Relaxed structures from a DFT study of these cases, among others:
- an antiparallel bilayer of MgBr2 on GaSe in AbbA BaC stacking; sites lettered from the bottom, anions in capitals, strained to a common lattice
- an antiparallel bilayer of MgBr2 on GaSe in AbbA CbA stacking; sites lettered from the bottom, anions in capitals, strained to a common lattice
- an antiparallel bilayer of MgBr2 on GaSe midway between AbbA BaC and AbbA CbA stacking; sites lettered from the bottom, anions in capitals, strained to a common lattice
- an antiparallel bilayer of MgBr2 on GaSe in AbbA AcB stacking; sites lettered from the bottom, anions in capitals, strained to a common lattice
- an antiparallel bilayer of MgBr2 on GaSe sliding from AbbA BaC to AbbA CbA stacking; sites lettered from the bottom, anions in capitals, strained to a common lattice
- an antiparallel bilayer of MgBr2 on GaSe with its upper layer shifted 1/6 of the cell's long diagonal from AbbA AcB stacking; sites lettered from the bottom, anions in capitals, strained to a common lattice
- an antiparallel bilayer of MgBr2 on GaSe with its upper layer shifted 5/12 of the cell's long diagonal from AbbA AcB stacking; sites lettered from the bottom, anions in capitals, strained to a common lattice
- an antiparallel bilayer of MgBr2 on GaSe with its upper layer shifted 7/12 of the cell's long diagonal from AbbA AcB stacking; sites lettered from the bottom, anions in capitals, strained to a common lattice

They can include metastable forms, forms that only their symmetry keeps from distorting, and reference structures, such as a clean host or a free molecule. Many lattices were held, and may come from another functional.

A free-standing sheet (2 Br and 1 Mg atoms), relaxed in r2SCAN+rVV10 with the lattice free:
3
Lattice="3.3088 -1.9103 0 3.3088 1.9103 0 0 0 17" pbc="T T F"
Br 0 0 7
Mg 2.206 0 8.5
Br 4.412 0 10

A free-standing sheet (2 Br and 1 Mg atoms), relaxed in r2SCAN+rVV10:
3
Lattice="3.2856 -1.9103 0 3.2856 1.9103 0 0 0 17" pbc="T T F"
Br -0.001 0 6.995
Mg 2.19 0 8.5
Br 4.381 0 10.005

A free-standing sheet (2 Br and 1 Mg atoms), relaxed in r2SCAN+rVV10:
3
Lattice="3.332 -1.9103 0 3.332 1.9103 0 0 0 17" pbc="T T F"
Br 0 0 7.004
Mg 2.221 0 8.5
Br 4.442 0 9.996

A free-standing sheet (2 Br and 1 Mg atoms), relaxed in r2SCAN+rVV10:
3
Lattice="3.2681 -1.8868 0 3.2681 1.8868 0 0 0 17" pbc="T T F"
Br 0 0 6.984
Mg 2.179 0 8.5
Br 4.357 0 10.016

A free-standing sheet (2 Br, 2 Ga, 1 Mg and 2 Se atoms), relaxed in r2SCAN+rVV10:
7
Lattice="3.2681 -1.8868 0 3.2681 1.8868 0 0 0 25" pbc="T T F"
Se 0 0 6.657
Ga 2.179 0 7.809
Ga 2.179 0 10.242
Se 0 0 11.395
Br 0 0 15.33
Mg 4.357 0 16.848
Br 2.179 0 18.364

A free-standing sheet (2 Br, 2 Ga, 1 Mg and 2 Se atoms), relaxed in r2SCAN+rVV10 with the layers' lateral shift held:
7
Lattice="3.2681 -1.8868 0 3.2681 1.8868 0 0 0 25" pbc="T T F"
Se 0.009 0 6.777
Ga 2.187 0 7.929
Ga 2.172 0 10.362
Se 6.526 0 11.515
Br 1.097 0 15.197
Mg 5.445 0 16.714
Br 3.263 0 18.23

A free-standing sheet (2 Br, 2 Ga, 1 Mg and 2 Se atoms), relaxed in r2SCAN+rVV10:
7
Lattice="3.2681 -1.8868 0 3.2681 1.8868 0 0 0 25" pbc="T T F"
Se 0 0 6.961
Ga 2.179 0 8.113
Ga 2.179 0 10.546
Se 0 0 11.699
Br 2.179 0 15.04
Mg 0 0 16.556
Br 4.357 0 18.072

A free-standing sheet (2 Br, 2 Ga, 1 Mg and 2 Se atoms), relaxed in r2SCAN+rVV10 with the layers' lateral shift held:
7
Lattice="3.2681 -1.8868 0 3.2681 1.8868 0 0 0 25" pbc="T T F"
Se 6.532 0 6.928
Ga 2.175 0 8.08
Ga 2.182 0 10.513
Se 0.005 0 11.666
Br 2.721 0 15.061
Mg 0.545 0 16.577
Br 4.904 0 18.093

A free-standing sheet (2 Br, 2 Ga, 1 Mg and 2 Se atoms), relaxed in r2SCAN+rVV10 with the layers' lateral shift held:
7
Lattice="3.2681 -1.8868 0 3.2681 1.8868 0 0 0 25" pbc="T T F"
Se 6.535 0 6.906
Ga 2.178 0 8.059
Ga 2.18 0 10.492
Se 0 0 11.644
Br 3.269 0 15.082
Mg 1.089 0 16.599
Br 5.446 0 18.115

A free-standing sheet (2 Br, 2 Ga, 1 Mg and 2 Se atoms), relaxed in r2SCAN+rVV10 with the layers' lateral shift held:
7
Lattice="3.2681 -1.8868 0 3.2681 1.8868 0 0 0 25" pbc="T T F"
Se 0.003 0 6.932
Ga 2.182 0 8.084
Ga 2.177 0 10.517
Se 6.532 0 11.67
Br 3.817 0 15.055
Mg 1.633 0 16.572
Br 5.988 0 18.088

A free-standing sheet (2 Br, 2 Ga, 1 Mg and 2 Se atoms), relaxed in r2SCAN+rVV10:
7
Lattice="3.2681 -1.8868 0 3.2681 1.8868 0 0 0 25" pbc="T T F"
Se 0 0 6.969
Ga 2.179 0 8.121
Ga 2.179 0 10.554
Se 0 0 11.707
Br 4.357 0 15.029
Mg 2.179 0 16.546
Br 0 0 18.062

A free-standing sheet (2 Br, 2 Ga, 1 Mg and 2 Se atoms), relaxed in r2SCAN+rVV10 with the layers' lateral shift held:
7
Lattice="3.2681 -1.8868 0 3.2681 1.8868 0 0 0 25" pbc="T T F"
Se 6.528 0 6.776
Ga 2.171 0 7.929
Ga 2.184 0 10.362
Se 0.01 0 11.515
Br 5.439 0 15.197
Mg 3.27 0 16.714
Br 1.095 0 18.231

A free-standing sheet (2 Br and 1 Mg atoms), relaxed in rev-vdW-DF2 with the lattice free:
3
Lattice="3.3197 -1.9166 0 3.3197 1.9166 0 0 0 17" pbc="T T F"
Br 0 0 6.988
Mg 2.213 0 8.5
Br 4.426 0 10.012

A free-standing sheet (2 Br and 1 Mg atoms), relaxed in rev-vdW-DF2:
3
Lattice="3.3429 -1.9166 0 3.3429 1.9166 0 0 0 17" pbc="T T F"
Br 0.001 0 6.993
Mg 2.229 0 8.5
Br 4.457 0 10.007

A free-standing sheet (2 Br and 1 Mg atoms), relaxed in rev-vdW-DF2:
3
Lattice="3.2909 -1.9 0 3.2909 1.9 0 0 0 17" pbc="T T F"
Br 0 0 6.977
Mg 2.194 0 8.5
Br 4.388 0 10.023

A free-standing sheet (2 Br, 2 Ga, 1 Mg and 2 Se atoms), relaxed in rev-vdW-DF2:
7
Lattice="3.2909 -1.9 0 3.2909 1.9 0 0 0 26" pbc="T T F"
Se 0 0 7.148
Ga 2.194 0 8.323
Ga 2.194 0 10.775
Se 0 0 11.951
Br 0 0 15.813
Mg 4.388 0 17.339
Br 2.194 0 18.862

A free-standing sheet (2 Br, 2 Ga, 1 Mg and 2 Se atoms), relaxed in rev-vdW-DF2 with the layers' lateral shift held:
7
Lattice="3.2909 -1.9 0 3.2909 1.9 0 0 0 26" pbc="T T F"
Se 0.011 0 7.268
Ga 2.205 0 8.443
Ga 2.185 0 10.894
Se 6.569 0 12.07
Br 1.105 0 15.681
Mg 5.482 0 17.206
Br 3.285 0 18.729

A free-standing sheet (2 Br, 2 Ga, 1 Mg and 2 Se atoms), relaxed in rev-vdW-DF2:
7
Lattice="3.2909 -1.9 0 3.2909 1.9 0 0 0 26" pbc="T T F"
Se 0 0 7.438
Ga 2.194 0 8.613
Ga 2.194 0 11.065
Se 0 0 12.241
Br 2.194 0 15.544
Mg 0 0 17.068
Br 4.388 0 18.591

A free-standing sheet (2 Br, 2 Ga, 1 Mg and 2 Se atoms), relaxed in rev-vdW-DF2 with the layers' lateral shift held:
7
Lattice="3.2909 -1.9 0 3.2909 1.9 0 0 0 26" pbc="T T F"
Se 6.576 0 7.411
Ga 2.188 0 8.586
Ga 2.2 0 11.037
Se 0.006 0 12.213
Br 2.74 0 15.557
Mg 0.549 0 17.081
Br 4.938 0 18.604

A free-standing sheet (2 Br, 2 Ga, 1 Mg and 2 Se atoms), relaxed in rev-vdW-DF2 with the layers' lateral shift held:
7
Lattice="3.2909 -1.9 0 3.2909 1.9 0 0 0 26" pbc="T T F"
Se 6.581 0 7.395
Ga 2.193 0 8.57
Ga 2.196 0 11.021
Se 0 0 12.197
Br 3.293 0 15.57
Mg 1.096 0 17.095
Br 5.484 0 18.618

A free-standing sheet (2 Br, 2 Ga, 1 Mg and 2 Se atoms), relaxed in rev-vdW-DF2 with the layers' lateral shift held:
7
Lattice="3.2909 -1.9 0 3.2909 1.9 0 0 0 26" pbc="T T F"
Se 0.005 0 7.419
Ga 2.198 0 8.594
Ga 2.191 0 11.045
Se 6.576 0 12.221
Br 3.844 0 15.546
Mg 1.644 0 17.071
Br 6.03 0 18.594

A free-standing sheet (2 Br, 2 Ga, 1 Mg and 2 Se atoms), relaxed in rev-vdW-DF2:
7
Lattice="3.2909 -1.9 0 3.2909 1.9 0 0 0 26" pbc="T T F"
Se 0 0 7.462
Ga 2.194 0 8.637
Ga 2.194 0 11.088
Se 0 0 12.263
Br 4.388 0 15.513
Mg 2.194 0 17.037
Br 0 0 18.56

A free-standing sheet (2 Br, 2 Ga, 1 Mg and 2 Se atoms), relaxed in rev-vdW-DF2 with the layers' lateral shift held:
7
Lattice="3.2909 -1.9 0 3.2909 1.9 0 0 0 26" pbc="T T F"
Se 6.572 0 7.269
Ga 2.184 0 8.445
Ga 2.202 0 10.896
Se 0.012 0 12.072
Br 5.475 0 15.679
Mg 3.294 0 17.204
Br 1.104 0 18.727

A free-standing sheet (2 Br and 1 Mg atoms), relaxed in optB86b-vdW with the lattice free:
3
Lattice="3.3135 -1.913 0 3.3135 1.913 0 0 0 17" pbc="T T F"
Br 0 0 6.986
Mg 2.209 0 8.5
Br 4.418 0 10.014

A free-standing sheet (2 Br and 1 Mg atoms), relaxed in optB86b-vdW:
3
Lattice="3.3367 -1.913 0 3.3367 1.913 0 0 0 17" pbc="T T F"
Br 0.001 0 6.991
Mg 2.224 0 8.5
Br 4.448 0 10.009

A free-standing sheet (2 Ga and 2 Se atoms), relaxed in optB86b-vdW:
4
Lattice="3.2833 -1.8956 0 3.2833 1.8956 0 0 0 19" pbc="T T F"
Se 0 0 7.099
Ga 2.189 0 8.276
Ga 2.189 0 10.724
Se 0 0 11.901

A free-standing sheet (2 Br and 1 Mg atoms), relaxed in optB86b-vdW:
3
Lattice="3.2833 -1.8956 0 3.2833 1.8956 0 0 0 17" pbc="T T F"
Br 0 0 6.974
Mg 2.189 0 8.5
Br 4.378 0 10.026

A free-standing sheet (2 Br, 2 Ga, 1 Mg and 2 Se atoms), relaxed in optB86b-vdW:
7
Lattice="3.2833 -1.8956 0 3.2833 1.8956 0 0 0 26" pbc="T T F"
Se 0 0 7.15
Ga 2.189 0 8.327
Ga 2.189 0 10.774
Se 0 0 11.953
Br 0 0 15.804
Mg 4.378 0 17.333
Br 2.189 0 18.859

A free-standing sheet (2 Br, 2 Ga, 1 Mg and 2 Se atoms), relaxed in optB86b-vdW with the layers' lateral shift held:
7
Lattice="3.2833 -1.8956 0 3.2833 1.8956 0 0 0 26" pbc="T T F"
Se 0.012 0 7.269
Ga 2.201 0 8.446
Ga 2.179 0 10.893
Se 6.553 0 12.072
Br 1.103 0 15.673
Mg 5.47 0 17.2
Br 3.277 0 18.727

A free-standing sheet (2 Br, 2 Ga, 1 Mg and 2 Se atoms), relaxed in optB86b-vdW:
7
Lattice="3.2833 -1.8956 0 3.2833 1.8956 0 0 0 26" pbc="T T F"
Se 0 0 7.437
Ga 2.189 0 8.615
Ga 2.189 0 11.062
Se 0 0 12.24
Br 2.189 0 15.537
Mg 0 0 17.064
Br 4.378 0 18.591

A free-standing sheet (2 Br, 2 Ga, 1 Mg and 2 Se atoms), relaxed in optB86b-vdW with the layers' lateral shift held:
7
Lattice="3.2833 -1.8956 0 3.2833 1.8956 0 0 0 26" pbc="T T F"
Se 6.561 0 7.41
Ga 2.183 0 8.587
Ga 2.195 0 11.034
Se 0.006 0 12.212
Br 2.734 0 15.551
Mg 0.548 0 17.078
Br 4.927 0 18.604

A free-standing sheet (2 Br, 2 Ga, 1 Mg and 2 Se atoms), relaxed in optB86b-vdW with the layers' lateral shift held:
7
Lattice="3.2833 -1.8956 0 3.2833 1.8956 0 0 0 26" pbc="T T F"
Se 6.566 0 7.393
Ga 2.188 0 8.571
Ga 2.191 0 11.017
Se 0 0 12.195
Br 3.285 0 15.565
Mg 1.094 0 17.092
Br 5.471 0 18.619

A free-standing sheet (2 Br, 2 Ga, 1 Mg and 2 Se atoms), relaxed in optB86b-vdW with the layers' lateral shift held:
7
Lattice="3.2833 -1.8956 0 3.2833 1.8956 0 0 0 26" pbc="T T F"
Se 0.005 0 7.417
Ga 2.193 0 8.594
Ga 2.186 0 11.041
Se 6.561 0 12.219
Br 3.835 0 15.541
Mg 1.64 0 17.069
Br 6.016 0 18.595

A free-standing sheet (2 Br, 2 Ga, 1 Mg and 2 Se atoms), relaxed in optB86b-vdW:
7
Lattice="3.2833 -1.8956 0 3.2833 1.8956 0 0 0 26" pbc="T T F"
Se 0 0 7.457
Ga 2.189 0 8.635
Ga 2.189 0 11.082
Se 0 0 12.259
Br 4.378 0 15.511
Mg 2.189 0 17.038
Br 0 0 18.564

A free-standing sheet (2 Br, 2 Ga, 1 Mg and 2 Se atoms), relaxed in optB86b-vdW with the layers' lateral shift held:
7
Lattice="3.2833 -1.8956 0 3.2833 1.8956 0 0 0 26" pbc="T T F"
Se 6.556 0 7.271
Ga 2.178 0 8.448
Ga 2.197 0 10.895
Se 0.013 0 12.073
Br 5.462 0 15.671
Mg 3.286 0 17.198
Br 1.101 0 18.725

A free-standing sheet (2 Br and 1 Mg atoms), relaxed in LDA with the lattice free:
3
Lattice="3.2524 -1.8778 0 3.2524 1.8778 0 0 0 17" pbc="T T F"
Br 0 0 7.004
Mg 2.168 0 8.5
Br 4.337 0 9.996

A free-standing sheet (2 Br and 1 Mg atoms), relaxed in LDA:
3
Lattice="3.2752 -1.8778 0 3.2752 1.8778 0 0 0 17" pbc="T T F"
Br 0.001 0 7.009
Mg 2.183 0 8.5
Br 4.366 0 9.991

A free-standing sheet (2 Br and 1 Mg atoms), relaxed in LDA:
3
Lattice="3.2238 -1.8613 0 3.2238 1.8613 0 0 0 17" pbc="T T F"
Br 0 0 6.991
Mg 2.149 0 8.5
Br 4.298 0 10.009

A free-standing sheet (2 Br, 2 Ga, 1 Mg and 2 Se atoms), relaxed in LDA:
7
Lattice="3.2238 -1.8613 0 3.2238 1.8613 0 0 0 25" pbc="T T F"
Se 0 0 6.728
Ga 2.149 0 7.887
Ga 2.149 0 10.292
Se 0 0 11.453
Br 0 0 15.254
Mg 4.298 0 16.764
Br 2.149 0 18.273

A free-standing sheet (2 Br, 2 Ga, 1 Mg and 2 Se atoms), relaxed in LDA with the layers' lateral shift held:
7
Lattice="3.2238 -1.8613 0 3.2238 1.8613 0 0 0 25" pbc="T T F"
Se 0.006 0 6.846
Ga 2.156 0 8.005
Ga 2.144 0 10.409
Se 6.44 0 11.57
Br 1.079 0 15.122
Mg 5.372 0 16.633
Br 3.22 0 18.142

A free-standing sheet (2 Br, 2 Ga, 1 Mg and 2 Se atoms), relaxed in LDA:
7
Lattice="3.2238 -1.8613 0 3.2238 1.8613 0 0 0 25" pbc="T T F"
Se 0 0 7.043
Ga 2.149 0 8.202
Ga 2.149 0 10.606
Se 0 0 11.768
Br 2.149 0 14.944
Mg 0 0 16.455
Br 4.298 0 17.964

A free-standing sheet (2 Br, 2 Ga, 1 Mg and 2 Se atoms), relaxed in LDA with the layers' lateral shift held:
7
Lattice="3.2238 -1.8613 0 3.2238 1.8613 0 0 0 25" pbc="T T F"
Se 6.443 0 7.007
Ga 2.145 0 8.166
Ga 2.153 0 10.571
Se 0.005 0 11.732
Br 2.685 0 14.97
Mg 0.538 0 16.481
Br 4.837 0 17.99

A free-standing sheet (2 Br, 2 Ga, 1 Mg and 2 Se atoms), relaxed in LDA with the layers' lateral shift held:
7
Lattice="3.2238 -1.8613 0 3.2238 1.8613 0 0 0 25" pbc="T T F"
Se 6.446 0 6.984
Ga 2.148 0 8.143
Ga 2.151 0 10.548
Se 0.001 0 11.709
Br 3.225 0 14.993
Mg 1.074 0 16.504
Br 5.372 0 18.013

A free-standing sheet (2 Br, 2 Ga, 1 Mg and 2 Se atoms), relaxed in LDA with the layers' lateral shift held:
7
Lattice="3.2238 -1.8613 0 3.2238 1.8613 0 0 0 25" pbc="T T F"
Se 0.003 0 7.014
Ga 2.152 0 8.173
Ga 2.147 0 10.578
Se 6.443 0 11.739
Br 3.765 0 14.96
Mg 1.611 0 16.472
Br 5.908 0 17.98

A free-standing sheet (2 Br, 2 Ga, 1 Mg and 2 Se atoms), relaxed in LDA:
7
Lattice="3.2238 -1.8613 0 3.2238 1.8613 0 0 0 25" pbc="T T F"
Se 0 0 7.059
Ga 2.149 0 8.218
Ga 2.149 0 10.623
Se 0 0 11.784
Br 4.298 0 14.923
Mg 2.149 0 16.434
Br 0 0 17.943

A free-standing sheet (2 Br, 2 Ga, 1 Mg and 2 Se atoms), relaxed in LDA with the layers' lateral shift held:
7
Lattice="3.2238 -1.8613 0 3.2238 1.8613 0 0 0 25" pbc="T T F"
Se 6.442 0 6.845
Ga 2.144 0 8.005
Ga 2.153 0 10.409
Se 0.007 0 11.57
Br 5.368 0 15.123
Mg 3.225 0 16.634
Br 1.078 0 18.142

A free-standing sheet (2 Br, 2 Ga, 1 Mg and 2 Se atoms), relaxed in r2SCAN+rVV10 with the layers' lateral shift held:
7
Lattice="3.2681 -1.8868 0 3.2681 1.8868 0 0 0 25" pbc="T T F"
Se 3.267 1.878 6.851
Ga 2.178 -0.009 8.004
Ga 2.18 0.007 10.437
Se 3.269 -1.876 11.589
Br 3.269 0.464 15.13
Mg 1.089 0.474 16.647
Br 5.446 0.477 18.163
